First-principles data

DFT-r2SCAN predicts that an O atom (bonded to 3 In and 1 Zn; 3.42 Å from the defect) at interstitial H (charge +1; as a hydroxyl; nearest metals Zn at 2.5 Å, In at 2.6 Å, In at 2.7 Å, In at 3.1 Å and Zn at 3.1 Å) in amorphous oxide of In and Zn in the atomic ratio 2:1 (remark: not checked against measurements; a learned potential made the glass; includes a lasting rearrangement of the glass; without the cell's charged background, about 0.2 eV higher per unit of positive charge; with the core hole its sign may differ) has a ΔE_B(O 1s, initial state) with respect to the pristine-film O average of 0.55 eV and an initial-state O 1s core-level binding energy shift relative to the same atom in the defect-free structure of 0.68 eV.
rev-vdW-DF2 gives SiHI₂ adsorbed on Ru/Si-terminated CsCl-type RuSi(110) precovered with 14.4 Si per nm² (0.97 nm² cell) (remark: this method missed its lab check on clean surfaces) a formation energy relative to HI(g), SiH₄(g) and H₂(g) of -2.24 eV and an adsorption energy penalty vs. the clean surface (positive = weaker binding) of 1.26 eV.
r²SCAN+rVV10 predicts that a gain peak (mostly the O-H stretch of hydrogen-bonded OH bonded to Hf and Si) in the infrared difference spectrum (after less before, reacting groups only, field normal to the surface, 20 cm-1 line width) of the step O-HfCl3* + H2O2 → O-HfCl2(OOH)* + HCl (earlier: HfCl4 binds at O-H and loses Cl as HCl) on α-cristobalite SiO2(101) with 4.9 single silanols per nm² (1.6 nm² cell) (remark: such values missed their lab check in r2SCAN+rVV10; the product may have lower forms) has a harmonic vibrational wavenumber ν̃ of 3496 cm^-1.
PW6B95-D3(BJ)//ωB97X-D3(BJ) predicts that the gas-phase oxidative addition Rh(acac)(cod) + CH₃CH₂I -> Rh(C₂H₅)(acac)(cod)I (acac = acetylacetonate, cod = 1,5-cyclooctadiene) (acac: acetylacetonate, cod: 1,5-cyclooctadiene) (remark: the same calculation in ωB97M-V missed its lab check on transition metals' reaction enthalpies) has a Δ_rH(298 K) of 5.3 kJ/mol.
DFT-r2SCAN predicts that the hafnium–hafnium complex (HfZr–HfZr) in monoclinic O₂Zr (P2₁/c) (charge 0) has an avg. Bader charge (2 O sites, 1.3 Å from defect center) of -1.36 e, an avg. Bader charge (2 O sites, 2.8 Å from defect center) of -1.30 e, an avg. Bader charge (2 O sites, 2.9 Å from defect center) of -1.36 e, an avg. Bader charge (2 O sites, 3.1 Å from defect center) of -1.36 e, an avg. Bader charge (2 O sites, 3.3 Å from defect center) of -1.30 e and an avg. Bader charge (2 O sites, 3.9 Å from defect center) of -1.30 e.
DFT-r2SCAN predicts that one B atom captured by the Ta monovacancy in AlCTa₂ (P6₃/mmc) (B next to 2 Al and 4 Ta, one Al atom moved from its own site to a site of Ta) has a q_Bader(B) of -1.45 e and a V_Bader(B) of 17.4 Å³.
r²SCAN+rVV10 gives a wurtzite-phase Al₀.₈₆Sc₀.₁₄N(0001) film with top and bottom WSi₂(110) electrodes shorted together (8 cation planes thick, ordered alloy with zigzag chains of the rarer cation, tetragonal WSi2 strained to fit the film, abrupt single-domain model, at the interface that the polarization points away from) (remark: not checked against measurements; the electrode is strained by up to 7.7%; an electrode reconstructed) an interface distance d from the film's terminal cations to the electrode's first atomic layer of 2.64 angstrom, a rumpling of the electrode's first atomic plane of 1.18 angstrom, a Bader charge summed over the near half of the electrode, per interface area of 4.83 e/nm², a mean QTAIM charge of the outermost N atoms in the film of -2.23 e and a maximum vertical offset Δz of the film's N from its outermost cations (positive toward the electrode) of 0.76 angstrom.
ωB97X-D3(BJ) predicts that the homogeneous gas-phase protolytic reaction between RuO(OH)F₃ and H₂O producing RuO(OH)₂F₂ and HF has a Ru-O distance (new bond, first product) of 1.84 angstrom, a Ru–O Mayer bond order in the first product (new bond) of 1.01, a Hirshfeld partial charge on the Ru atom of the first product of 0.94 e, a length of the newly formed H–F bond in the second product of 0.93 angstrom and a MBO of the newly formed H–F bond in product 2 of 0.97.
r²SCAN+rVV10 predicts that wurtzite AlN containing 25 at.% iron relative to total cations (stress-free, one quasi-random Al36Fe12N48 cell, single domain) (remark: not checked against measurements; the gap is narrow, which makes responses unsure; an electronic state is unsure) has a piezoelectric tensor element e33 of 1.37 C/m², a piezoelectric tensor element e31 of -0.54 C/m², a piezoelectric tensor element e15 of -0.24 C/m² and an effective thin-film piezoelectric coefficient e31,f of -1.03 C/m².
HSE06 at r²SCAN's lattice gives Al on La's site next to Sr on La's site in hexagonal La2O3 (P-3m1) (charge -1, C1 but nearly Cs symmetry, local vibrational mode: the 3rd highest of 4) (remark: its lab check passed, but had no case like this) an ω_harm of 660 cm^-1.
r²SCAN on HSE06 geometries gives the scandium–vacancy complex (ScSi–VC) in 4H-CSi (4H polytype, charge 0, spin 1/2, on the hexagonal site of C and the quasi-cubic site of Si, about Cs symmetry, nucleus: Si with 4 C at 1.88 to 1.89 Å, 6.28 Å from the atom with the most spin, mean of 2 alike) (remark: the isotropic part lacks core polarization) an isotropic hyperfine interaction with the ²⁹Si nucleus of -15.4 MHz and an A_dip(²⁹Si) (A∥ = A_iso + 2A_dip) of -1.27 MHz.
DFT-HSE06 predicts that the silicon–vacancy complex (SiGa–VP) in zincblende GaP (charge +1, spin 1/2, about Cs symmetry, nucleus: P with 4 Ga at 2.35 to 2.38 Å, 5.89 Å from the atom with the most spin, mean of 2 alike) (remark: this charge is never the stable one; the isotropic part lacks core polarization) has a ³¹P Fermi contact hyperfine constant of 81.5 MHz and an axial hyperfine parameter b of phosphorus-31 (with A∥ = a + 2b) of 14.4 MHz.